{"formula": "bare Cu(111)", "case": "reaction [C6H6N]* + SiH3(NSi2H6) → NSi2H6* + [C6H6N]SiH3 at a full inhibitor layer of aniline (bound by aniline → C6H6N* + ½ H2; 5.4 per nm²), less one molecule per cell,, 1.48 nm² cell", "xc": "optB88-vdW//r2SCAN+rVV10", "remark": "not checked against measurements; other bonds change too; the by-product is still bonded", "reaction energy to the intermediate prior to byproduct loss, referenced to infinitely separated reactants [eV]": 0.11}
{"formula": "pristine TiN(100)", "case": "reaction [CHO2]* + Mo(CO)6 → [CHO2]Mo(CO)5* + CO at a full inhibitor layer of HCOOH (bound by HCOOH → CHO2* + ½ H2; 5.6 per nm²), less one molecule per cell,, 1.78 nm² periodic slab model", "xc": "optB88-vdW//r2SCAN+rVV10", "remark": "not checked against measurements", "energy change of reaction from isolated reactants to adsorbed products [eV]": 0.19, "ΔE_rxn (separated reactants → separated products) [eV]": 0.46}
{"formula": "Ru (0001), bare", "case": "reaction [C6H6N]* + HfCp2Me2 → Me* + [C6H6N]Hf(C5H5)2Me* (HfCp2Me2 = bis(cyclopentadienyl)dimethylhafnium) at a full inhibitor layer of aniline (bound by aniline → C6H6N* + ½ H2; 1.9 per nm²), 1.57 nm² periodic slab model", "xc": "optB88-vdW//r2SCAN+rVV10", "remark": "not checked against measurements", "energy change of reaction from isolated reactants to adsorbed products [eV]": -1.43}
{"formula": "amine-functionalized monoclinic HfO2(001) bearing 3.8 bridging NH2 and 3.8 bridging OH groups per square nanometer", "case": "reaction [C4H9S]* + HfCl4 → Cl* + [C4H9S]HfCl3 at a full inhibitor layer of butanethiol (bound by BuSH + NH2* → C4H9S* + NH3; 3.8 per nm²), 1.06 nm² periodic slab model", "xc": "optB88-vdW//r2SCAN+rVV10", "remark": "not checked against measurements; in the adsorbed product the ligand only bridges to the surface; the slab has a lower form", "energy change of reaction from isolated reactants to adsorbed products [eV]": 0.18}
{"formula": "amorphous SiO2 with 4.1 × 10¹⁴ F atoms/cm²", "case": "reaction F* + MoOCl4 → MoOFCl4* (bound by one of its O in the place of that F), 1.45 nm² periodic slab model", "xc": "optB88-vdW//r2SCAN+rVV10", "remark": "not checked against measurements; one patch of a glass that a learned potential made; the slab has a lower form", "energy change of reaction from isolated reactants to adsorbed products [eV]": -0.12}
{"formula": "amorphous Al2O3 surface with an OH density of 7.2 nm⁻² and chemisorbed O-Co(C5H5)* formed when cobaltocene reacts at O-H* and releases CpH", "case": "reaction Co(C5H5)* + H2 → CoH(C5H5)* + H* (with that H on an atom that held the fragment), 1.11 nm² periodic slab model", "xc": "ωB97M-V//r2SCAN+rVV10", "remark": "not checked against measurements; its electronic state is in doubt; one patch of a glass that a learned potential made; the precursor's own reaction is doubtful; the product is barely a minimum; the reference surface isn't in its lowest form; the slab has a lower form", "energy change of reaction from isolated reactants to adsorbed products [eV]": 0.35}
{"formula": "0.50 ML O/Mo(110) in the (2×1) phase (3-fold hollow sites)", "case": "reaction MoCl5 → MoCl4* + Cl* at a full inhibitor layer of butanethiol (bound by BuSH → C4H9S* + ½ H2; 5.0 per nm²), less one molecule per cell,, 1.82 nm² periodic slab model", "xc": "rev-vdW-DF2//r2SCAN+rVV10", "remark": "not checked against measurements; a product has no bond to the surface, and might desorb; the reference layer relaxed to a lower form", "energy change of reaction from isolated reactants to adsorbed products [eV]": -1.26}
{"formula": "amorphous TiO2 with 4.1 OH per nm² after the reaction O-H* + MoO2(acac)2 → O-MoO2(acac)* + Hacac", "case": "reaction MoO2(acac)* + H2 → MoHO2* + Hacac, 1.46 nm² periodic slab model", "xc": "r2SCAN+rVV10", "remark": "not checked against measurements; one patch of a glass that a learned potential made; the precursor's own reaction is doubtful", "energy change of reaction from isolated reactants to adsorbed products [eV]": 0.70, "ΔE_rxn (separated reactants → separated products) [eV]": 2.08, "desorption energy of the gaseous by-product [eV]": 1.38}
{"formula": "bare (010) surface plane of NiSi (Pnma indexing, shortest cell edge along b)", "case": "reaction Hf(NMe2)4 → Hf(NMe2)3* + NMe2* (with further changes of bonds; Hf(NMe2)4 = tetrakis(dimethylamido)hafnium), 1.13 nm² periodic slab model", "xc": "rev-vdW-DF2//r2SCAN+rVV10", "remark": "not checked against measurements; other bonds change too; the slab has a lower form", "energy change of reaction from isolated reactants to adsorbed products [eV]": -3.29}
{"formula": "amorphous-like RuO2 layer on Ru(0001) with 3.8 surface OH per nm² (modelling Ru's native oxide)", "case": "reaction C3H9OSi* + H2O → C3H10OSi + OH* at a full inhibitor layer of (dimethylamino)trimethylsilane (bound by SiMe3(NMe2) + H* → SiC3H9* + C2H7N; 2.5 per nm²), 1.57 nm² periodic slab model", "xc": "optB88-vdW//r2SCAN+rVV10", "remark": "r2SCAN+rVV10 missed its lab check on layers' densities and losses; a structure isn't fully relaxed; its electronic state is in doubt; one patch of a glass that a learned potential made", "energy change of reaction from isolated reactants to adsorbed products [eV]": 0.22, "desorption energy of the gaseous by-product [eV]": 0.56}
{"formula": "wurtzite-type CoO(0001) surface with a bridging OH coverage of 5.7 nm⁻² (model of the native oxide of Co)", "case": "reaction O-H* + Ru(cymene)(chd) → O-Ru(chd)(cymene·H)* (Ru(cymene)(chd) = (1,3-cyclohexadiene)(p-cymene)ruthenium), 1.40 nm² periodic slab model", "xc": "rev-vdW-DF2//r2SCAN+rVV10", "remark": "not checked against measurements; this method nearly closes the oxide's gap", "energy change of reaction from isolated reactants to adsorbed products [eV]": -0.10}
{"formula": "amorphous MoO3 with an OH density of 4.1 nm⁻², as a model of native Mo oxide", "case": "reaction O-H* + MoCl5 → O-MoCl4* + HCl at a full inhibitor layer of bis(dimethylamino)dimethylsilane (bound by SiMe2(NMe2)2 + H* → SiC4H12N* + C2H7N; 2.0 per nm²), 1.46 nm² periodic slab model", "xc": "rev-vdW-DF2//r2SCAN+rVV10", "remark": "not checked against measurements; one patch of a glass that a learned potential made", "energy change of reaction from isolated reactants to adsorbed products [eV]": -0.61, "ΔE_rxn (separated reactants → separated products) [eV]": -0.37}